Calculated properties

We ran PBEsol on FeMnGe (Cmcm, #63) and found that its N(E) within ~0.4 eV of EF is 0.878 states/eV per atom, its spin polarization ratio near the Fermi energy is -0.24 % and its maximum local spin moment is 2.260 μ_B.
When a neutral Rh vacancy defect in Ag2RhMg3 (P-3m1, #164) (48-atom cell) is calculated with HSE03, the N(E) within ~0.4 eV of EF is 0.284 states/eV per atom.
We ran WC on Pd replacing Ag (site 2 of 4) in SnGa2Ag9 (P4/mmm, #123) (1 in 18) (remark: doubtful) and found that its N(E) within ~0.4 eV of EF is 0.351 states/eV per atom.
When Pt replacing Pd in Al2Pd (Fm-3m, #225) (12.5% Pt) is calculated with MS-B86bl, the N(E) within ~0.4 eV of EF is 0.387 states/eV per atom.
We ran PBEsol on Ag substituting for Ni in Pd7Ni (Fm-3m) (1 in 4) (remark: doubtful) and found that its N(E) within ~0.4 eV of EF is 1.568 states/eV per atom, its net μ_spin per cell is 8.571 μ_B and its maximum local spin moment is 0.985 μ_B.
We ran PBEsol on a neutral N interstitial in Ir3Ti5 (P63/mcm, #193) (32-atom cell) and found that its N(E) within ~0.4 eV of EF is 1.018 states/eV per atom.
We ran r²SCAN on Au3Pd12Sb (P4/mmm, #123) and found that its N(E) within ~0.4 eV of EF is 1.000 states/eV per atom.
When a neutral Ca vacancy defect in Sn4AlAg3Ca2 (P-4m2, #115) (30-atom cell) is calculated with HSE06, the N(E) within ~0.4 eV of EF is 0.234 states/eV per atom.